First-principles data

AgCrF5 [P21/c, No. 14] / PBE+U / volume: 14.4 Å³/atom
CdH2O2, 2D form / PBEsol+U / theoretical smallest direct gap: 2.220 eV
PdBr2, 2D form / PBE / theoretical band gap: 0.00 eV
GeSn2N4 [P21/m, No. 11] / TPSS (remark: doubtful) / hole mass (harmonic mean over directions): 5.000 m_e
YCuNi4 [Cmmm, No. 65] / MACE-MPA-0 (machine-learned potential) (remark: without LO-TO splitting) / highest zone-center phonon frequency: 289 cm-1
V3PdCd8 [P4/mmm, No. 123] / MACE-MPA-0 (machine-learned potential) (remark: not the ground state) / volume: 19.2 Å³/atom
normal spinel Mg2SnO4 [Fd-3m] / PBEsol+D3(BJ) / lowest optical phonon at the zone centre (negative if imaginary): 147.9 cm⁻¹ / mean electronic relative permittivity: 3.876 / long-wavelength refractive index (mean over directions): 1.969 / birefringence (extraordinary less ordinary index): 0.000
CoNi3Al4 [R-3m, No. 166], +1.5% (0001) biaxial strain / PBE / volume: 12.3 Å³/atom